When trigonal MgZnO2 [P3m1, #156] (+2.4% uniaxial strain along [0001]) is calculated with PBE, the static dielectric constant is 8.0.
We ran r2SCAN on alpha-LiH2N [I-4, #82] (-1.5% biaxial strain in the (110) plane) and found that its static dielectric constant is 6.2.
When Ga4P3As [Amm2] (+2.25% uniaxial strain along [100], other dimensions held) is calculated with PBEsol (remark: doubtful), the static dielectric constant is 13.7.
We ran PBE on half-Heusler LiMgAs (+0.75% uniaxial strain along [001]) and found that its static dielectric constant is 13.0.
When SrSnO3 [Imma] (-1.5% biaxial strain in the (001) plane) is calculated with PBEsol, the static dielectric constant is 17.5. In the lab, unstrained SrSnO3 (perovskite, Pnma) shows a static permittivity of 18 (ceramic, 293 K, at 1 MHz).
We ran PBEsol on Cs2AgYCl6 [Fm-3m] (on the lattice of Cs2NaYCl6) and found that its static dielectric constant is 12.6.
We ran PBEsol on hexagonal Al5C3N [P6_3/mmc, #194] and found that its static dielectric constant is 18.7.
When polar orthorhombic zirconium(IV) oxide (-1% biaxial strain in the (100) plane) is calculated with PBEsol, the static dielectric constant is 24.9. As measured, unstrained ZrO2 (phase not stated) has a static permittivity of 24.